When the neutral N vacancy in nickel nitride (Ni<sub>3</sub>N) (P6<sub>3</sub>22, #182) (24-site supercell, μ_N at the N-rich limit) is calculated with hybrid DFT (HSE06) (remark: doubtful: it includes the strain energy of another functional's geometry), the formation energy is 0.88 eV.
We ran hybrid DFT (HSE06) on the (001) surface plane of BaSnF6 (#225) (d_slab = 4.5 Å) and found that its mean distance to the nearest neighbour is 2.050 Å, its distance between the film's outermost nuclei is 3.841 Å and its shortest distance between two atoms is 1.920 Å.